Calculated properties

| crystal | space group | theory | remark | result |
|---|---|---|---|---|
| Ru4GeSi3 | R3 | PET-OMat-S (machine-learned potential) | - | stiffness matrix element C44 74.41 GPa; polycrystalline Poisson's ratio ν (Hill average) 0.307; polycrystalline longitudinal sound velocity 5.903 km/s; transverse sound velocity vt of the polycrystalline aggregate 3.116 km/s; θD from elastic constants 434.4 K |
| trigonal Zr3Ta2 | P3m1 | EAM (force field) | doubtful: it relaxed to a cell whose proportions differ from the given one's by over 8% | stiffness matrix element C44 25.89 GPa |